Computed values

1. tetragonal Ta₂Si (ditantalum silicide) (I4/mcm, No. 140), under uniaxial strain of +1.6% in the [110] direction: PBEsol calculated E_gap 0.00 eV; vs experiment: unstrained Ta2Si (I4/mcm): band gap 0 eV (metallic, no gap)
2. cubic C3 Y4 (I4̄3d, No. 220), P = 4.5 GPa: HSE06 calculated E_gap 0.98 eV
3. monoclinic Re1 Se4 V1 (Cm, No. 8), P = 6 GPa: LDA calculated E_gap 0.00 eV
4. Hf4MnRh3 (P4/mmm), +1.6% uniaxial strain along [110]: HSE06 calculated E_gap 0.00 eV
5. rhombohedral Cl1 F6 Li1 (R3̄, No. 148): DD-r2SCANH calculated E_gap 6.89 eV
6. In3Ga4AlAs8 (Pm), -1% biaxial strain in the (010) plane: evGW0@r2SCAN calculated E_gap 0.88 eV
7. triclinic Au6 Ti1 Y1 (P1, No. 1): HSE06 calculated E_gap 0.00 eV
8. tetragonal Pd2 Ta3 (I4/mmm, No. 139): WC calculated E_gap 0.00 eV